Calculated properties

Calculations on Ta4CuAu2 (space group Cmmm) with SOGGA yield a cell volume per atom of 16.4 Å^3/atom.
With DFT-LDA, we obtain for LaFe2C2 (space group I4/mmm) (+4.5% biaxial strain in the (001) plane) (remark: without LO-TO splitting) a maximum zone-center phonon frequency (no LO-TO splitting) of 584 cm-1.
Calculations on Sc<sub>2</sub>MoAl<sub>3</sub> (space group R-3m) with r²SCAN yield a formation energy from the elements of -0.47 eV per atom.
Calculations on KAlS<sub>2</sub> (space group P-4m2) with HSE06+BSE yield a refractive index n at 589 nm with electron-hole interaction of 2.177.